{"formula": "Zr2O", "case": "(010) film, about 8 Å thick, with Hf for the outermost Zr", "xc": "DFT (r2SCAN)", "density of states within about 0.2 eV of the Fermi level [states/eV per atom]": 0.907}
{"formula": "barium disilicide (BaSi2)", "sg": "#191", "case": "(10-11) slab, 11.6 Å film", "xc": "DFT (LDA)", "remark": "doubtful: it includes the strain energy of another functional's geometry", "surface energy [J/m2]": 0.59}
{"formula": "rubidium tin trichloride (RbSnCl3)", "sg": "#11", "case": "(100) slab, 11.0 Å film", "xc": "r²SCAN+D3(BJ)-ATM", "electron affinity [eV]": 2.54}
{"formula": "AlSc3O6", "sg": "#36", "xc": "hybrid DFT (HSE06)", "calculated widest gap near the Fermi level [eV]": 6.053, "calculated gap between filled and empty levels [eV]": 6.053}
{"formula": "PdAsS(001) slab", "sg": "#198", "case": "8.9 Å film", "xc": "DFT (PBEsol)", "work function [eV]": 5.06}
{"formula": "Rh8Sr3B6", "sg": "#69", "case": "N incorporated on the B sublattice (N_B) (5-fold site), 1 in 12", "xc": "DFT (r2SCAN)", "lattice constant a [Å]": 5.567, "lattice constant b [Å]": 9.994, "lattice constant c [Å]": 17.02, "mean distance from the doped site to its 5 nearest neighbours [Å]": 2.160, "change in volume per atom [%]": -0.287}
{"formula": "Bi2In4SeS7", "sg": "#8", "xc": "SevenNet-0 (machine-learned potential)", "formation energy [eV/atom]": -0.45}
{"formula": "GeSi7C2", "sg": "#160", "case": "neutral missing C atom (v_C) (next to 3 Ge and 1 Si), 30-atom cell, from the pure elements", "xc": "PET-OMat-S (machine-learned potential)", "formation energy [eV]": -0.14}
{"formula": "Ga4Al2AsSb5", "sg": "P3m1", "xc": "DFT (r2SCAN)", "lattice constant a [Å]": 8.605, "lattice constant c [Å]": 21.00}
{"formula": "magnesium boron nitride (Mg3BN3)", "sg": "#176", "case": "(0001) slab, 4.5 Å film", "xc": "PET-OMat-S (machine-learned potential)", "surface energy [J/m2]": 0.63}
{"formula": "Ag2La2O5", "sg": "#12", "case": "Hg incorporated on the Ag sublattice (Hg_Ag), 1 in 8", "xc": "DFT (r2SCAN)", "substitution energy [eV]": -0.03}
{"formula": "infinite-layer CuSrO2", "sg": "#123", "case": "Na incorporated on the Sr sublattice (Na_Sr), 1 in 8", "xc": "DFT (r2SCAN)", "remark": "doubtful", "substitution energy [eV]": 3.85}
{"formula": "yttrium scandate (YScO3)", "sg": "#148", "case": "(10-11) slab, 9.1 Å film", "xc": "DFT (r2SCAN)", "surface energy [J/m2]": 1.83}
{"formula": "lutetium phosphate (LuPO4)", "sg": "#88", "case": "(001) slab, 11.0 Å film", "xc": "DFT (PBEsol)", "electron affinity [eV]": 2.27}
{"formula": "TiZrHf2N4", "sg": "#123", "xc": "r²SCAN+SOC", "density of states within about 0.4 eV of the Fermi level [states/eV per atom]": 0.374}
{"formula": "Nb4InC2Bi(11-20) slab", "sg": "#187", "case": "8.1 Å film", "xc": "DFT (r2SCAN)", "work function [eV]": 3.91}
{"formula": "Zr5ScN6", "sg": "#12", "case": "O incorporated on the N sublattice (O_N) (site 1 of 2), 1 in 18", "xc": "GAM", "substitution energy [eV]": -1.94}
{"formula": "Rh2LaB2N", "sg": "#139", "case": "neutral missing La atom (v_La), 30-atom cell", "xc": "DFT (PBEsol)", "density of states within about 0.4 eV of the Fermi level [states/eV per atom]": 0.234}
{"formula": "thorium mononitride (ThN)", "case": "(001) film, about 13 Å thick, with Zr for the outermost Th", "xc": "DFT (PBEsol)", "work function [eV]": 2.94}
{"formula": "A15 PtTi3", "case": "Ir incorporated on the Ti sublattice (Ir_Ti), 1 in 24", "xc": "PET-OMAD-S (machine-learned potential)", "substitution energy [eV]": -0.80}
{"formula": "CuGe", "sg": "#194", "xc": "DFT (LDA)", "density of states within about 0.4 eV of the Fermi level [states/eV per atom]": 0.328}
{"formula": "BiRh3Mg3", "sg": "#166", "xc": "DFT (r2SCAN)", "density of states within about 0.4 eV of the Fermi level [states/eV per atom]": 0.411}
{"formula": "B33 AlZr", "case": "Na incorporated on the Zr sublattice (Na_Zr), 1 in 12", "xc": "DFT (r2SCAN)", "lattice constant a [Å]": 3.373, "lattice constant b [Å]": 10.92, "lattice constant c [Å]": 4.297, "mean distance from the doped site to its 13 nearest neighbours [Å]": 3.165, "change in volume per atom [%]": 0.793}
{"formula": "MoTaS4", "sg": "#187", "case": "Cl incorporated on the S sublattice (Cl_S) (next to 3 Mo), 1 in 16", "xc": "rev-vdW-DF2", "density of states within about 0.4 eV of the Fermi level [states/eV per atom]": 0.463}